Calculated properties

Al4As3Sb (space group Pmm2) (-1.6% (100) biaxial strain) was studied in GFN1-xTB (tight binding), where its strain-induced change in total energy equals 4.140 meV atom⁻¹ and its average in-plane normal stress (+ tensile, − compressive) equals -1.829 GPa.
KRbSn2O3 (space group R-3m) (+0.8% (0001) biaxial strain) was studied in DFT-LDA, where its strain-induced change in total energy equals 0.717 meV atom⁻¹ and its average in-plane normal stress (+ tensile, − compressive) equals 0.889 GPa.
CdZnTe2 (space group R3m) (-2.25% biaxial strain in the (0001) plane) was studied in AM05, where its strain-induced change in total energy equals 9.783 meV atom⁻¹ and its average in-plane normal stress (+ tensile, − compressive) equals -1.940 GPa.
In3AlP3As (space group P3m1) (uniaxial strain ∥ [0001]: +1.5%, transverse dimensions constant) was studied in GFN1-xTB (tight binding), where its strain-induced change in total energy equals 2.195 meV atom⁻¹ and its uniaxial stress (tension positive) equals 1.828 GPa.
HfTiO4 (space group P-421m) (+4.5% shear strain between [100] and [001]) was studied in SevenNet-l3i5 (machine-learned potential), where its strain-induced change in total energy equals 7.157 meV atom⁻¹ and its tangential stress equals 4.367 GPa.
Sr2ZrVO6 (space group P4/mmm) (+4.5% (001) biaxial strain) was studied in DFT (PBEsol) (remark: doubtful: it includes the strain energy of another functional's geometry), where its strain-induced change in total energy equals 73.55 meV atom⁻¹.
ZrN (space group P63/mmc) (-3% (0001) biaxial strain) was studied in PET-MAD-S 1.6 (machine-learned potential), where its strain-induced change in total energy equals 38.46 meV atom⁻¹ and its average in-plane normal stress (+ tensile, − compressive) equals -17.78 GPa.
CoAl (space group P213) (+1% uniaxial strain along [001], other dimensions held) was studied in SevenNet-l3i5 (machine-learned potential), where its strain-induced change in total energy equals 1.037 meV atom⁻¹ and its uniaxial stress (tension positive) equals 2.678 GPa.
Within PET-OMAD-S (machine-learned potential), TiTa4NbC6 (space group Cm) (-1.5% axial strain in the [010] direction) is found to have a strain-induced change in total energy of 2.853 meV atom⁻¹ and a uniaxial stress (tension positive) of -5.579 GPa.
BaSb2O6 (space group P-31m) (+1.6% (0001) biaxial strain) was studied in SevenNet-0 (machine-learned potential), where its strain-induced change in total energy equals 5.777 meV atom⁻¹ and its average in-plane normal stress (+ tensile, − compressive) equals 3.497 GPa.
Within Stillinger-Weber (force field), Cd2HgS3 (space group I-4m2) ((001) plane strained biaxially by +2%, remaining dimensions unchanged) is found to have a strain-induced change in total energy of 8.749 meV atom⁻¹ and an average in-plane normal stress (+ tensile, − compressive) of 2.713 GPa.
Within GFN1-xTB (tight binding), a freestanding sheet of B2PN (+1.5% equibiaxial in-plane strain) is found to have a strain-induced change in total energy of 12.33 meV atom⁻¹ and a mean normal membrane stress (tension positive) of 3.518 N/m.
Within PET-OMAD-S (machine-learned potential), PdNi3Sn2Si2 (space group Pm) (-0.5% (001) biaxial strain) is found to have a strain-induced change in total energy of 0.386 meV atom⁻¹ and an average in-plane normal stress (+ tensile, − compressive) of -0.819 GPa.
FeCoAs2 (space group Pmn21) (+1.2% (001) biaxial strain) was studied in DFT (PBEsol), where its strain-induced change in total energy equals 3.794 meV atom⁻¹ and its average in-plane normal stress (+ tensile, − compressive) equals 3.990 GPa.
LaScTa2O8 (space group Cm) (-0.75% (001) biaxial strain) was studied in DFT (PBEsol), where its strain-induced change in total energy equals 1.131 meV atom⁻¹ and its average in-plane normal stress (+ tensile, − compressive) equals -1.800 GPa.
A freestanding sheet of VAsBr (+3% equibiaxial in-plane strain) was studied in SevenNet-0 (machine-learned potential), where its strain-induced change in total energy equals 15.13 meV atom⁻¹ and its mean normal membrane stress (tension positive) equals 2.322 N/m.
CoNi3Si8 (space group Cmmm) (+1.5% axial strain in the [010] direction) was studied in PET-MAD-S 1.6 (machine-learned potential), where its strain-induced change in total energy equals 1.532 meV atom⁻¹ and its uniaxial stress (tension positive) equals 2.576 GPa.
CuBS2 (space group I-42d) (-2.4% biaxial strain in the (001) plane) was studied in PET-OMAD-S (machine-learned potential), where its strain-induced change in total energy equals 10.03 meV atom⁻¹ and its average in-plane normal stress (+ tensile, − compressive) equals -5.083 GPa.
Ru3RhCo2Al6 (space group Cm) ((001) plane strained biaxially by -3.6%, remaining dimensions unchanged) was studied in PET-OMat-S (machine-learned potential), where its strain-induced change in total energy equals 53.70 meV atom⁻¹ and its average in-plane normal stress (+ tensile, − compressive) equals -20.34 GPa.
MnTe (space group P63/mmc) (under +2.25% shear between [0001] and [1-100]) was studied in PET-OMat-S (machine-learned potential) (remark: doubtful: it relaxed to a cell whose proportions differ from the given one's by over 8%), where its strain-induced change in total energy equals 0.875 meV atom⁻¹ and its tangential stress equals 0.507 GPa.
beta-BiI (uniaxial strain ∥ [100]: +3%, transverse dimensions constant) was studied in PBE+D3(BJ), where its strain-induced change in total energy equals 2.252 meV atom⁻¹ and its uniaxial stress (tension positive) equals 0.583 GPa.
Within PBE+D3(BJ), W3MoSe8 (space group P-6m2) (-2% biaxial strain in the (0001) plane) is found to have a strain-induced change in total energy of 12.12 meV atom⁻¹ and an average in-plane normal stress (+ tensile, − compressive) of -4.978 GPa.
SrAg4AsSb (space group R3m) (-0.8% axial strain in the [0001] direction) was studied in PET-OMAD-S (machine-learned potential), where its strain-induced change in total energy equals 0.304 meV atom⁻¹ and its uniaxial stress (tension positive) equals -0.560 GPa.
Within DFT-LDA, Ge3Si (space group P3m1) (+1.5% (0001) biaxial strain) is found to have a strain-induced change in total energy of 5.759 meV atom⁻¹ and an average in-plane normal stress (+ tensile, − compressive) of 2.800 GPa.
Within DFT (PBEsol), K3TaNb2O9 (space group P4mm) (+3% axial strain in the [110] direction) is found to have a strain-induced change in total energy of 8.915 meV atom⁻¹ and a uniaxial stress (tension positive) of 7.699 GPa.
cubic CeO2 (+0.5% (111) biaxial strain) was studied in PBE+D3, where its strain-induced change in total energy equals 0.440 meV atom⁻¹ and its average in-plane normal stress (+ tensile, − compressive) equals 1.034 GPa.
Within GFN1-xTB (tight binding), Ag2ClBr (space group Imma) (+1.2% (001) biaxial strain) is found to have a strain-induced change in total energy of 0.913 meV atom⁻¹ and an average in-plane normal stress (+ tensile, − compressive) of 0.526 GPa.
8H-ZnS (space group P63mc) ((0001) plane strained biaxially by +1.6%, remaining dimensions unchanged) was studied in Stillinger-Weber (force field), where its strain-induced change in total energy equals 4.943 meV atom⁻¹ and its average in-plane normal stress (+ tensile, − compressive) equals 2.404 GPa.
B1 LiCl (+1% (111) biaxial strain) was studied in DFT (PBE), where its strain-induced change in total energy equals 0.770 meV atom⁻¹ and its average in-plane normal stress (+ tensile, − compressive) equals 0.706 GPa.
Li4AgCl5 (space group R-3m) (uniaxial strain ∥ [11-20]: +2%, transverse dimensions constant) was studied in DFT-LDA, where its strain-induced change in total energy equals 1.321 meV atom⁻¹ and its uniaxial stress (tension positive) equals 1.242 GPa.
Within PET-MAD-S 1.6+D3(BJ) (machine-learned potential), In2Ga3YN6 (space group P3m1) (+1.5% (0001) biaxial strain) is found to have a strain-induced change in total energy of 5.083 meV atom⁻¹ and an average in-plane normal stress (+ tensile, − compressive) of 3.853 GPa.
Within DFT (PBE), chalcopyrite CuInS2 (-1% (001) biaxial strain) is found to have a strain-induced change in total energy of 1.077 meV atom⁻¹ and an average in-plane normal stress (+ tensile, − compressive) of -0.688 GPa.